First-principles data

D0a Cu$_3$Al by revPBE → density of states N(E) averaged over approximately E$_F$ ± 0.2 eV 0.333 states/eV per atom